Q: What does transition-state theory on rev-vdW-DF2//r2SCAN+rVV10 (no better than guessing on published processes) give for the initial uptake of MoCl5 after the inhibitor 3-hexyne (100 Pa; a layer with a one-molecule gap in each cell wherever it stays) on pristine W(110) compared with an amorphous Si3N4 surface carrying 4.3 NH2 and 4.3 NH groups per nm² (precursor supplied at 10 Pa) (remark: this method missed its lab check on sticking probabilities; first steps on ideal surfaces, not a film's selectivity; one patch of a glass that a learned potential made; the slab has a lower form; this approach missed its lab check on selectivity; uptake on Si3N4 may be too high; uptake on W(110) may be too high)?
A: The log10 of the uptake rate on W(110) over that on Si3N4 (250 °C) is 0.0 and the log10 of the uptake rate on W(110) over that on Si3N4 (400 °C) is 0.5.